Calculations on Ga1 N2 Sb1 (P3m1, trigonal) with DFT (PBEsol) (remark: doubtful: the gap is so narrow that the bands may be crossed or inverted) yield a calculated smallest direct gap of 0.467 eV. Calculations on Mo1 Se8 W3 (Imm2, orthorhombic) (-0.75% biaxial strain in the (010) plane) with PBE+D3(BJ) yield a longest distance from Se to its first shell of neighbours of 2.532 Å and a strain normal to the (010) plane of 0.302 %.